Simulation summary

formula, symmetry, method, heat of formation [eV per atom]
Ba24Mn7SiO40, I-4m2, HSE06, -2.5
HfSe5, Cmcm, r²SCAN+rVV10, -0.8
Ba16O15Se, Im-3m, r²SCAN0, -2.7
Y3Au, Pnma, r2SCAN, -0.5
Mn15Ni16Sn, Fm-3m, r2SCAN, -0.3
orthorhombic dichromium boride, -, r2SCAN, -0.2
TiV2O6, Cm, r²SCAN+U, -2.7
1T-hafnium diselenide, -, vdW-DF3-opt2, -1.3
Sc2RhIn, Fm-3m, r2SCAN, -0.7
TlPrTe2, R-3m, r²SCAN+rVV10, -1.3
Sc23Al40PO96, C222, r2SCAN, -3.4
AuSn15Te16, R3m, r²SCAN+rVV10, -0.3